Formula & Space group & Case & Method & Ionization potential [eV] \\
\hline
monoclinic SnGeBi4Te8 & C2/m & nanosheet, 2-layer slab & rVV10 & 5.11 \\